Computed values

Calculations on an O atom (neighbours Zn at 1.85 Å (which has 3 O), Ga at 1.86 Å (4 O), In at 2.19 Å (5 O)) in amorphous InGaZnO4 with a low mass density of 4.75 g cm⁻³ (defect-free, quenched sample 1, 1 eV broadening, energy scale calibrated to ZnO's measured peak) with r2SCAN with a full core hole (remark: such values missed their lab check; a learned potential made the glass) yield an onset of the O K-edge absorption (where the cross-section reaches 0.25 Mb) of 531.88 eV, a centroid of the O K-edge absorption (over 528 to 548 eV) of 538.67 eV, a peak energy of the O K-edge absorption (1st of 4 peaks) of 533.4 eV, a peak energy of the O K-edge absorption (2nd of 4 peaks) of 535.6 eV, a peak energy of the O K-edge absorption (3rd of 4 peaks) of 541.4 eV and a peak energy of the O K-edge absorption (4th of 4 peaks) of 546.1 eV.